First-principles data

B1 Ga1 P2 in R3m by rev-vdW-DF2 → reciprocal of the direction-averaged inverse hole effective mass 0.259 m₀, Voigt–Reuss–Hill shear modulus 78.43 GPa, E<sub>Hill</sub> 188.6 GPa, C<sub>11</sub> 203.7 GPa, C<sub>12</sub> 48.23 GPa
Hg1 Mg4 Se4 Te1 in Imm2 by DFT (r2SCAN) (remark: doubtful) → reciprocal of the direction-averaged inverse hole effective mass 0.519 m₀